compound & space group & system & method & remark & a_iso(⁹¹Zr) [MHz] \\
\hline
monoclinic ZrO₂ & P2₁/c & F_{O}, charge 0, spin 1/2, on the O site with 3 Zr at a mean 2.09 Å, about C1 symmetry, nucleus: Zr with 7 O at 2.08 to 2.27 Å, 3.25 Å from the atom with the most spin & r2SCAN on HSE06 geometries & hardly checked against measurements for such a metal; much of the isotropic part may be the PAW potential's error; the isotropic part is numerically unsure by about 3 MHz; the orbital term is left out, and may be large; the isotropic part lacks core polarization; in a test radical the isotropic part was over 25% off the all-electron value & 25.9 \\